Relaxed structures from a DFT study of Re on B's site in Al7BN8 (Cm)

They can include metastable forms and reference structures, such as a clean host or a free molecule. Learned potentials proposed many of the starting structures, and made any amorphous part.

A periodic cell (Al105B14N120Re, charge +2, atomic moments summing to 1.8 μB), relaxed in r2SCAN with forces of up to 0.12 eV/Å left:
240
Lattice="9.7746 -9.1373 5.2844 -9.7746 -9.1373 -5.2844 4.8652 -9.1373 -10.5552" pbc="T T T"
N -1.762 -19.923 -13.219
Al -4.889 -16.688 -13.164
N -1.762 -16.626 -13.219
Al 0.058 -22.89 -13.136
Al 0.057 -13.659 -13.136
N 0.816 -21.364 -12.269
Re -2.202 -18.274 -12.297
N 0.494 -18.275 -12.265
N -4.241 -15.225 -12.273
N 0.816 -15.186 -12.269
Al -2.416 -15.086 -12.244
N 2.965 -21.332 -10.668
N 2.966 -15.217 -10.668
N -1.922 -12.178 -10.68
Al -4.918 -15.226 -10.552
Al -0.024 -12.172 -10.551
N 3.116 -24.371 -10.524
Al 0.12 -21.338 -10.515
Al 4.863 -21.324 -10.547
N 3.074 -18.274 -10.529
N -1.768 -15.235 -10.531
Al 0.12 -15.211 -10.515
Al 4.863 -15.226 -10.547
N 3.116 -12.177 -10.524
N -1.839 -18.274 -10.394
Al 0.09 -18.274 -10.44
N 5.489 -25.909 -9.63
Al 2.473 -22.885 -9.633
N 5.485 -22.821 -9.627
N 0.622 -19.805 -9.604
Al 2.504 -19.787 -9.618
N 5.462 -19.82 -9.629
Al 2.504 -16.762 -9.617
N -4.289 -16.726 -9.625
N 0.622 -16.744 -9.604
N 5.462 -16.729 -9.629
N -4.279 -13.739 -9.642
Al -2.4 -13.717 -9.631
N 0.592 -13.667 -9.624
Al 2.474 -13.664 -9.633
N 5.485 -13.728 -9.627
N 0.588 -10.68 -9.63
Al 2.458 -10.689 -9.647
N 5.489 -10.639 -9.63
Al -2.426 -16.64 -9.524
Al 4.933 -22.839 -7.854
Al -4.824 -13.701 -7.863
Al 4.933 -13.71 -7.853
Al -4.818 -10.676 -7.868
Al 4.885 -10.724 -7.88
Al 0.053 -10.647 -7.853
N 3.023 -22.973 -7.791
N 7.916 -22.66 -7.803
N 7.903 -19.911 -7.796
Al 0.074 -19.819 -7.82
Al 4.942 -19.782 -7.844
Al 9.823 -19.799 -7.848
N 3.028 -19.675 -7.782
N 3.029 -16.875 -7.782
Al 4.943 -16.767 -7.844
Al 9.823 -16.751 -7.848
Al 0.075 -16.731 -7.82
N 7.903 -16.638 -7.796
N 7.916 -13.889 -7.803
N -1.855 -13.835 -7.793
Al 0.061 -13.713 -7.843
N 3.024 -13.577 -7.791
N -6.737 -10.792 -7.803
N 3.006 -10.787 -7.799
N -1.861 -10.535 -7.8
N 3.006 -7.488 -7.799
N -1.846 -16.612 -7.744
N 0.653 -21.333 -6.975
Al 2.491 -21.325 -6.967
N 5.695 -21.316 -7.009
B 7.325 -21.287 -6.996
N 10.418 -21.303 -6.979
N 0.813 -18.275 -7.002
B 2.446 -18.275 -6.981
N 5.529 -18.275 -6.985
Al 7.366 -18.275 -6.973
N 10.579 -18.275 -7.002
B 7.325 -15.263 -6.996
N -4.072 -15.23 -7.009
B -2.439 -15.22 -6.964
N 0.653 -15.217 -6.975
Al 2.491 -15.225 -6.967
N 5.695 -15.233 -7.009
N 10.418 -15.246 -6.979
Al 7.358 -12.326 -6.96
B -7.32 -12.204 -7.024
N -4.231 -12.19 -7.009
Al -2.392 -12.184 -6.986
N 0.807 -12.179 -7.007
B 2.427 -12.185 -6.99
N 5.533 -12.186 -6.988
N -4.073 -9.137 -7.029
B -2.441 -9.137 -7.011
N 0.642 -9.137 -6.99
Al 2.473 -9.137 -6.978
N 5.584 -9.137 -7
N 2.97 -18.274 -5.39
N 12.736 -18.274 -5.381
N -1.915 -15.225 -5.381
N 7.852 -15.234 -5.396
N -6.782 -12.221 -5.44
N 2.962 -12.173 -5.396
N -1.91 -9.137 -5.411
N 2.962 -6.101 -5.396
Al 4.869 -18.274 -5.271
N 8.006 -18.274 -5.25
Al 14.628 -18.274 -5.269
Al -0.014 -15.227 -5.261
Al 9.75 -15.24 -5.267
Al -4.881 -12.202 -5.299
N -1.756 -12.194 -5.259
Al 0.116 -12.189 -5.253
Al 4.856 -12.185 -5.267
N -6.634 -9.137 -5.253
Al -4.743 -9.137 -5.278
Al -0.016 -9.137 -5.278
Al 0.116 -6.086 -5.253
N 3.131 -21.327 -5.246
Al 5.006 -21.32 -5.25
Al 0.123 -18.275 -5.24
Al 9.877 -18.274 -5.249
N 3.131 -15.222 -5.246
Al 5.006 -15.229 -5.25
N 8.006 -12.177 -5.247
N 3.091 -9.137 -5.242
Al 4.938 -9.137 -5.187
Al -7.291 -10.689 -4.496
Al -7.291 -7.585 -4.496
Al 2.49 -19.833 -4.364
N 5.489 -19.772 -4.357
Al 7.368 -19.76 -4.36
Al -2.397 -16.784 -4.351
N 5.489 -16.776 -4.357
Al 7.368 -16.788 -4.36
Al 2.49 -16.716 -4.364
Al 12.233 -16.723 -4.363
N -4.28 -13.683 -4.355
Al -2.395 -13.675 -4.357
Al 2.482 -13.734 -4.365
N 5.495 -13.672 -4.357
N -4.249 -10.691 -4.396
Al -2.369 -10.693 -4.396
Al 2.456 -10.632 -4.353
N -4.25 -7.584 -4.396
Al -2.37 -7.582 -4.396
Al 2.456 -7.641 -4.353
Al 2.482 -4.54 -4.365
N 0.609 -19.825 -4.349
N 0.609 -16.725 -4.349
N 10.363 -16.731 -4.345
N 0.605 -13.729 -4.35
Al 7.374 -13.695 -4.347
N 10.366 -13.745 -4.34
N 5.486 -10.685 -4.341
N 0.578 -10.636 -4.347
N 0.578 -7.638 -4.347
N 0.605 -4.546 -4.349
Al 7.349 -10.771 -4.24
Al 0.073 -16.763 -2.574
Al 9.828 -16.765 -2.569
Al 4.956 -16.735 -2.583
Al 0.069 -13.693 -2.576
Al 4.95 -13.709 -2.579
Al 9.835 -13.699 -2.559
Al -4.677 -10.742 -2.624
Al 0.045 -10.668 -2.568
Al 4.931 -10.649 -2.552
Al 0.045 -7.606 -2.569
Al 4.931 -7.623 -2.552
Al -4.677 -7.533 -2.624
Al 0.069 -4.581 -2.576
N -1.843 -16.88 -2.511
N 7.914 -16.877 -2.516
N 3.038 -16.619 -2.518
N 3.032 -13.818 -2.528
N -1.847 -13.583 -2.511
N 7.919 -13.576 -2.509
N -1.899 -10.78 -2.516
N 7.928 -10.8 -2.46
N 3.02 -10.53 -2.519
N 3.02 -7.744 -2.519
N -1.899 -7.494 -2.516
N -1.848 -4.691 -2.511
N 3.032 -4.456 -2.528
N 0.666 -18.275 -1.703
Al 2.506 -18.274 -1.723
Al -2.383 -15.238 -1.697
N 0.823 -15.225 -1.734
B 2.454 -15.207 -1.74
N 5.544 -15.221 -1.725
Al 7.382 -15.227 -1.702
N 10.581 -15.233 -1.722
B 12.202 -15.226 -1.705
B -2.424 -12.217 -1.7
N 0.643 -12.177 -1.711
Al 2.485 -12.176 -1.703
N 5.702 -12.181 -1.725
B 7.335 -12.191 -1.68
Al -2.418 -9.137 -1.696
N 0.796 -9.137 -1.73
B 2.434 -9.137 -1.712
N 5.537 -9.137 -1.707
Al 7.379 -9.137 -1.665
B -2.424 -6.057 -1.699
N 0.642 -6.097 -1.711
Al 2.485 -6.098 -1.703
Al -2.383 -3.036 -1.697
N 0.823 -3.05 -1.734
N 2.993 -15.191 -0.156
N 7.859 -12.186 -0.096
N 2.969 -9.137 -0.122
Al 0.119 -15.217 0.016
Al 4.894 -15.21 -0.015
N 8.018 -15.217 0.025
N 3.13 -12.167 0.019
Al 5.008 -12.176 0.031
Al 9.761 -12.186 0.023
Al 0.11 -9.137 0.026
Al 4.872 -9.137 0.013
N 8.02 -9.137 0.049
N 3.13 -6.107 0.019
Al 5.008 -6.099 0.031
Al 0.119 -3.057 0.016
Al 2.498 -13.651 0.905
N 5.495 -13.728 0.93
Al 7.379 -13.736 0.927
Al 2.485 -10.683 0.915
N 5.495 -10.632 0.93
Al 7.377 -10.627 0.933
Al 2.485 -7.591 0.915
N 5.496 -7.643 0.93
Al 2.498 -4.623 0.905
Al 9.847 -10.648 2.71
N 7.932 -10.532 2.774
B 7.343 -9.137 3.569

A periodic cell (Al105B14N120Re), relaxed in r2SCAN:
240
Lattice="9.7746 -9.1373 5.2844 -9.7746 -9.1373 -5.2844 4.8652 -9.1373 -10.5552" pbc="T T T"
N -1.731 -20.04 -13.285
N -1.731 -16.51 -13.285
Al 0.054 -22.876 -13.13
Al -4.844 -16.735 -13.135
Al 0.054 -13.673 -13.13
N 0.837 -21.357 -12.273
Re -2.006 -18.275 -12.304
N 0.515 -18.275 -12.282
N -4.248 -15.217 -12.273
N 0.837 -15.193 -12.274
Al -2.418 -15.108 -12.266
N 2.978 -21.329 -10.672
N 2.977 -15.22 -10.672
N -1.916 -12.178 -10.674
Al -4.912 -15.228 -10.557
Al -0.02 -12.177 -10.55
N 3.114 -24.364 -10.528
Al 0.111 -21.32 -10.529
Al 4.87 -21.324 -10.55
Al 0.01 -18.274 -10.46
N 3.089 -18.275 -10.542
N -1.774 -15.239 -10.536
Al 0.111 -15.229 -10.529
Al 4.87 -15.226 -10.55
N 3.114 -12.185 -10.528
Al 4.862 -9.138 -10.545
N -1.85 -18.275 -10.27
N 5.478 -25.906 -9.636
Al 2.475 -22.875 -9.639
N 5.489 -22.82 -9.631
N 0.628 -19.798 -9.616
Al 2.496 -19.779 -9.634
N 5.471 -19.819 -9.633
N 0.627 -16.751 -9.616
Al 2.496 -16.77 -9.634
N -4.307 -16.716 -9.619
N 5.471 -16.731 -9.633
N -4.279 -13.734 -9.64
Al -2.398 -13.727 -9.638
N 0.594 -13.678 -9.633
Al 2.475 -13.674 -9.639
N 5.489 -13.731 -9.631
N 0.599 -10.683 -9.632
Al 2.476 -10.695 -9.639
N 5.478 -10.645 -9.636
Al -2.437 -16.666 -9.534
Al 4.933 -22.846 -7.857
Al -4.817 -13.701 -7.862
Al 0.063 -13.716 -7.851
Al 4.933 -13.704 -7.857
Al -4.813 -10.672 -7.863
Al 4.931 -10.679 -7.85
Al 0.068 -10.647 -7.854
N 3.023 -22.965 -7.799
N 7.911 -22.638 -7.79
N 7.909 -19.907 -7.796
Al 0.067 -19.819 -7.84
Al 4.945 -19.783 -7.849
Al 9.826 -19.802 -7.847
N 3.03 -19.672 -7.792
N 3.03 -16.878 -7.792
Al 4.945 -16.768 -7.849
Al 0.066 -16.731 -7.84
Al 9.826 -16.749 -7.846
N 7.909 -16.644 -7.795
N 7.911 -13.913 -7.79
N -1.851 -13.829 -7.797
N 3.023 -13.586 -7.799
N -6.73 -10.785 -7.806
N 3.014 -10.803 -7.798
N -1.848 -10.534 -7.8
N 3.013 -7.473 -7.798
N -1.856 -16.59 -7.733
N 0.653 -21.328 -6.98
Al 2.493 -21.322 -6.974
N 5.693 -21.315 -7.013
B 7.335 -21.3 -7.01
N 10.42 -21.308 -6.981
N 0.809 -18.275 -7.01
B 2.447 -18.275 -6.994
N 5.533 -18.276 -6.985
Al 7.372 -18.276 -6.97
N 10.583 -18.275 -7.002
B 7.335 -15.25 -7.01
N -4.074 -15.229 -7.005
B -2.433 -15.235 -6.968
N 0.653 -15.222 -6.98
Al 2.492 -15.229 -6.974
N 5.692 -15.235 -7.013
N 10.42 -15.242 -6.98
Al 7.357 -12.306 -6.981
B -7.311 -12.21 -7.012
N -4.224 -12.188 -7.007
Al -2.385 -12.184 -6.985
N 0.81 -12.182 -7.012
B 2.438 -12.174 -7.001
N 5.527 -12.197 -6.989
N -4.064 -9.137 -7.023
B -2.426 -9.137 -7.007
N 0.667 -9.138 -6.997
Al 2.512 -9.138 -6.977
N 5.549 -9.138 -6.997
N -6.784 -12.219 -5.463
N 2.973 -18.274 -5.398
N 12.738 -18.275 -5.381
N -1.913 -15.22 -5.374
N 7.858 -15.235 -5.39
N 2.965 -12.178 -5.398
N -1.88 -9.137 -5.418
N 2.965 -6.097 -5.398
N 3.134 -21.323 -5.251
Al 5.011 -21.319 -5.253
Al 4.873 -18.275 -5.271
Al -0.012 -15.227 -5.265
N 3.134 -15.226 -5.251
Al 5.011 -15.23 -5.253
Al 9.755 -15.235 -5.266
Al -4.882 -12.186 -5.294
N -1.744 -12.19 -5.26
Al 0.128 -12.188 -5.255
Al 4.862 -12.184 -5.273
N 8 -12.174 -5.251
Al -4.744 -9.138 -5.263
Al 0.01 -9.138 -5.284
Al 0.128 -6.087 -5.255
Al 0.126 -18.275 -5.246
N 8.015 -18.275 -5.247
Al 9.889 -18.275 -5.248
N -6.636 -9.138 -5.242
N 3.101 -9.137 -5.234
Al 4.98 -9.137 -5.232
Al -7.295 -10.696 -4.462
Al -7.295 -7.579 -4.462
N 0.612 -19.825 -4.351
Al 2.494 -19.83 -4.364
N 5.496 -19.772 -4.355
Al 7.376 -19.764 -4.358
Al -2.392 -16.783 -4.352
N 5.497 -16.778 -4.355
Al 7.376 -16.786 -4.358
N 0.612 -16.725 -4.351
Al 2.494 -16.719 -4.363
Al 12.251 -16.718 -4.354
N -4.282 -13.678 -4.353
Al -2.395 -13.667 -4.357
N 0.612 -13.731 -4.353
Al 2.491 -13.735 -4.37
N 5.495 -13.678 -4.356
Al 7.376 -13.686 -4.354
N -4.223 -10.688 -4.402
Al -2.359 -10.685 -4.392
N 0.595 -10.638 -4.35
Al 2.477 -10.63 -4.354
N -4.223 -7.588 -4.402
Al -2.359 -7.589 -4.393
N 0.595 -7.638 -4.35
Al 2.477 -7.645 -4.354
N 0.612 -4.545 -4.353
Al 2.49 -4.54 -4.369
N 10.373 -16.729 -4.348
N 10.368 -13.734 -4.349
N 5.468 -10.696 -4.334
Al 7.337 -10.747 -4.249
Al 0.079 -16.763 -2.572
Al 9.844 -16.766 -2.569
Al 4.961 -16.739 -2.579
Al 0.074 -13.693 -2.579
Al 4.957 -13.71 -2.578
Al 9.838 -13.697 -2.567
Al -4.73 -10.742 -2.633
Al 0.054 -10.667 -2.573
Al 4.934 -10.648 -2.558
Al 0.054 -7.608 -2.573
Al 4.934 -7.626 -2.558
Al -4.729 -7.533 -2.634
Al 0.074 -4.582 -2.579
N -1.84 -16.879 -2.511
N 7.926 -16.878 -2.515
N 3.044 -16.627 -2.522
N 3.038 -13.815 -2.531
N -1.841 -13.583 -2.514
N 7.923 -13.582 -2.513
N -1.875 -10.773 -2.522
N 3.023 -10.529 -2.512
N 3.023 -7.745 -2.512
N -1.875 -7.502 -2.522
N -1.841 -4.692 -2.514
N 3.037 -4.459 -2.531
N 7.919 -10.821 -2.448
N 0.667 -18.275 -1.704
Al 2.51 -18.275 -1.707
Al -2.381 -15.234 -1.7
N 0.822 -15.222 -1.735
B 2.463 -15.202 -1.727
N 5.551 -15.224 -1.723
Al 7.39 -15.228 -1.701
N 10.584 -15.23 -1.728
B 12.212 -15.239 -1.716
B -2.424 -12.214 -1.701
N 0.651 -12.178 -1.714
Al 2.493 -12.177 -1.702
N 5.7 -12.182 -1.721
B 7.342 -12.177 -1.684
Al -2.437 -9.137 -1.704
N 0.808 -9.138 -1.732
B 2.443 -9.137 -1.712
N 5.54 -9.137 -1.705
Al 7.38 -9.137 -1.674
B -2.424 -6.061 -1.701
N 0.651 -6.097 -1.714
Al 2.493 -6.098 -1.702
N 0.822 -3.053 -1.735
Al -2.38 -3.04 -1.7
N 2.991 -15.193 -0.179
N 7.862 -12.192 -0.09
N 2.977 -9.137 -0.117
Al 0.121 -15.221 0.021
Al 4.893 -15.226 -0.01
N 8.03 -15.222 0.024
N 3.133 -12.173 0.023
Al 5.011 -12.181 0.031
Al 9.763 -12.186 0.019
Al 0.113 -9.138 0.02
Al 4.878 -9.138 0.013
N 8.022 -9.137 0.046
N 3.133 -6.102 0.023
Al 5.01 -6.094 0.032
Al 0.121 -3.054 0.021
Al 2.503 -13.662 0.91
N 5.493 -13.735 0.931
Al 7.38 -13.745 0.927
Al 2.491 -10.685 0.916
N 5.501 -10.634 0.932
Al 7.383 -10.629 0.932
Al 2.491 -7.59 0.917
N 5.5 -7.641 0.932
Al 2.502 -4.613 0.91
Al 9.854 -10.649 2.712
N 7.935 -10.533 2.773
B 7.349 -9.137 3.575

A periodic cell (Al105B14N120Re, charge -2, atomic moments summing to 1.5 μB), relaxed in r2SCAN:
240
Lattice="9.7746 -9.1373 5.2844 -9.7746 -9.1373 -5.2844 4.8652 -9.1373 -10.5552" pbc="T T T"
Al -4.901 -18.275 -15.833
N -1.69 -20.262 -13.375
N -1.69 -16.29 -13.375
Al 0.034 -22.852 -13.123
Al -4.816 -16.736 -13.141
Al 0.034 -13.699 -13.124
Re -1.958 -18.276 -12.415
N 0.858 -21.348 -12.276
N 0.549 -18.276 -12.301
N -4.249 -15.205 -12.273
N 0.857 -15.203 -12.276
Al -2.412 -15.095 -12.252
N 2.992 -21.326 -10.671
N 2.992 -15.225 -10.672
N -1.914 -12.163 -10.667
N 3.103 -18.275 -10.552
Al -4.904 -15.225 -10.563
Al -0.016 -12.181 -10.556
N 3.124 -24.359 -10.539
Al 0.107 -21.311 -10.542
Al -0.061 -18.275 -10.501
N -1.771 -15.205 -10.517
Al 0.107 -15.239 -10.542
N 3.123 -12.191 -10.539
N -1.856 -18.275 -10.124
N 5.478 -25.905 -9.652
Al 2.485 -19.773 -9.652
Al 2.484 -16.778 -9.652
N 5.478 -10.645 -9.651
Al 2.482 -22.872 -9.648
N 5.495 -22.822 -9.634
N 0.627 -19.793 -9.632
N 5.479 -19.817 -9.637
N 0.627 -16.758 -9.632
N -4.31 -16.704 -9.619
Al -2.426 -16.665 -9.554
N 5.479 -16.733 -9.636
N -4.281 -13.722 -9.641
Al -2.398 -13.713 -9.63
N 0.602 -13.682 -9.64
Al 2.482 -13.679 -9.648
N 5.495 -13.728 -9.634
N 0.61 -10.685 -9.639
Al 2.492 -10.7 -9.643
Al 4.94 -22.844 -7.86
Al 0.05 -19.821 -7.867
Al 4.939 -19.78 -7.858
Al 4.939 -16.771 -7.857
Al 0.05 -16.729 -7.867
Al -4.818 -13.693 -7.862
Al 0.065 -13.715 -7.86
Al 4.939 -13.706 -7.86
Al -4.816 -10.667 -7.864
Al 4.959 -10.677 -7.856
Al 0.084 -10.646 -7.858
N 3.026 -22.958 -7.808
N 7.895 -22.59 -7.768
N 7.912 -19.891 -7.802
Al 9.826 -19.805 -7.85
N 3.025 -19.668 -7.806
N 3.025 -16.883 -7.805
N 7.912 -16.661 -7.801
Al 9.826 -16.747 -7.85
N 7.895 -13.962 -7.767
N -1.849 -13.812 -7.79
N 3.026 -13.592 -7.808
N -6.733 -10.783 -7.837
N 3.022 -10.816 -7.803
N -1.837 -10.531 -7.8
N 3.022 -7.461 -7.803
N -1.868 -16.557 -7.718
N 0.649 -21.326 -6.989
Al 2.489 -21.318 -6.989
N 5.685 -21.301 -7.018
B 7.34 -21.295 -7.021
N 10.42 -21.317 -6.99
N 0.797 -18.275 -7.024
B 2.438 -18.275 -7.012
N 5.531 -18.276 -6.989
Al 7.372 -18.276 -6.974
N 10.585 -18.276 -7.008
B 7.34 -15.256 -7.02
N -4.078 -15.219 -7
B -2.43 -15.235 -6.967
N 0.649 -15.225 -6.989
Al 2.489 -15.232 -6.989
N 5.685 -15.25 -7.018
N 10.42 -15.235 -6.99
Al 7.362 -12.319 -6.967
B -7.309 -12.205 -7.012
N -4.226 -12.181 -7.003
Al -2.384 -12.174 -6.977
N 0.815 -12.185 -7.015
B 2.447 -12.174 -7.009
N 5.525 -12.209 -6.988
N -4.049 -9.137 -7.025
B -2.415 -9.138 -7.003
N 0.69 -9.138 -6.999
Al 2.547 -9.138 -6.98
N 5.519 -9.138 -7.018
N -6.798 -12.202 -5.5
N 2.967 -18.275 -5.412
N 12.744 -18.275 -5.391
N 7.86 -15.251 -5.382
N -1.917 -15.211 -5.364
N 2.97 -12.183 -5.403
N -1.859 -9.138 -5.419
N 2.97 -6.092 -5.404
N 3.131 -21.32 -5.265
Al 5.01 -21.315 -5.261
Al 0.115 -18.275 -5.263
Al 4.869 -18.275 -5.275
Al 9.895 -18.276 -5.25
Al -0.017 -15.223 -5.274
N 3.131 -15.23 -5.265
Al 5.01 -15.235 -5.261
Al 9.758 -15.232 -5.271
Al -4.901 -12.162 -5.285
N -1.735 -12.187 -5.255
Al 0.136 -12.186 -5.257
Al 4.87 -12.188 -5.278
N -6.614 -9.138 -5.307
Al -4.74 -9.139 -5.257
Al 0.029 -9.138 -5.284
Al 0.136 -6.09 -5.257
N 8.017 -18.275 -5.249
N 8.004 -12.209 -5.232
N 3.123 -9.137 -5.23
Al 5.026 -9.138 -5.248
N 0.604 -19.824 -4.366
Al 2.487 -19.83 -4.379
N 5.497 -19.768 -4.358
Al 7.379 -19.761 -4.355
Al -2.396 -16.78 -4.361
N 5.497 -16.782 -4.358
Al 7.379 -16.79 -4.355
N 0.604 -16.727 -4.365
Al 2.487 -16.72 -4.379
N 10.385 -16.729 -4.355
Al 12.267 -16.713 -4.358
N -4.295 -13.667 -4.35
Al -2.405 -13.656 -4.353
N 0.619 -13.732 -4.36
Al 2.496 -13.735 -4.379
N 5.493 -13.691 -4.356
N 10.376 -13.731 -4.356
Al -7.276 -10.652 -4.423
N -4.2 -10.682 -4.406
Al -2.352 -10.681 -4.385
Al 2.499 -10.629 -4.358
Al -7.276 -7.624 -4.423
N -4.201 -7.594 -4.407
Al -2.353 -7.595 -4.385
N 0.615 -7.637 -4.35
Al 2.499 -7.646 -4.358
N 0.618 -4.544 -4.36
Al 2.496 -4.54 -4.378
Al 7.375 -13.701 -4.346
N 5.465 -10.709 -4.334
Al 7.349 -10.748 -4.27
N 0.615 -10.639 -4.35
Al 0.075 -16.762 -2.582
Al 9.858 -16.767 -2.573
Al 4.959 -16.745 -2.579
N 3.041 -16.629 -2.552
Al 0.076 -13.693 -2.586
Al 4.957 -13.719 -2.578
Al 9.839 -13.699 -2.576
Al -4.772 -10.736 -2.639
Al 0.067 -10.667 -2.574
Al 4.945 -10.655 -2.563
Al 0.067 -7.609 -2.574
Al 4.945 -7.62 -2.563
Al -4.772 -7.541 -2.639
Al 0.076 -4.583 -2.586
N -1.844 -16.878 -2.519
N 7.938 -16.882 -2.515
N 3.04 -13.811 -2.546
N -1.833 -13.583 -2.522
N 7.925 -13.601 -2.505
N -1.847 -10.774 -2.522
N 3.032 -10.532 -2.507
N 3.033 -7.743 -2.507
N -1.848 -7.503 -2.522
N -1.834 -4.694 -2.522
N 3.04 -4.464 -2.546
N 7.906 -10.856 -2.434
N 0.818 -15.223 -1.753
N 0.817 -3.053 -1.754
N 0.662 -18.275 -1.721
Al 2.506 -18.275 -1.732
Al -2.38 -15.227 -1.706
B 2.465 -15.208 -1.728
N 5.549 -15.232 -1.719
Al 7.39 -15.239 -1.693
N 10.589 -15.228 -1.731
B 12.222 -15.239 -1.725
B -2.421 -12.203 -1.703
N 0.661 -12.182 -1.716
Al 2.502 -12.183 -1.702
N 5.696 -12.193 -1.716
B 7.345 -12.178 -1.683
Al -2.446 -9.138 -1.714
N 0.822 -9.138 -1.733
B 2.451 -9.138 -1.713
N 5.542 -9.137 -1.712
Al 7.384 -9.138 -1.707
B -2.421 -6.074 -1.703
N 0.66 -6.094 -1.716
Al 2.501 -6.092 -1.702
Al -2.38 -3.049 -1.706
N 2.977 -15.21 -0.215
N 7.857 -12.203 -0.079
N 2.985 -9.138 -0.119
Al 4.873 -15.251 -0.001
Al 0.138 -15.225 0.013
N 8.039 -15.226 0.029
Al 0.014 -12.188 0.005
N 3.129 -12.185 0.029
Al 5.006 -12.193 0.033
Al 9.757 -12.19 0.01
Al 0.117 -9.138 0.014
Al 4.884 -9.138 0.005
N 8.012 -9.138 0.032
Al 0.014 -6.087 0.005
N 3.129 -6.09 0.029
Al 5.005 -6.083 0.034
Al 0.137 -3.05 0.012
Al 7.37 -13.757 0.931
Al 2.512 -13.696 0.921
N 5.48 -13.746 0.934
Al 2.497 -10.688 0.915
N 5.497 -10.638 0.926
Al 7.38 -10.633 0.923
Al 2.496 -7.588 0.915
N 5.497 -7.638 0.926
Al 2.511 -4.58 0.922
Al 9.849 -10.651 2.702
N 7.93 -10.535 2.765
B 7.351 -9.138 3.571
